Calculated properties

With PBEsol, we obtain for HfSc2PdCu2Zn3 [#38] (-0.75% (001) biaxial strain) a density of states within about 0.2 eV of the Fermi energy of 0.731 states/eV per atom, an E_strain of 0.884 meV per atom and an average of the two in-plane principal stresses (tension taken as positive) of -1.157 GPa.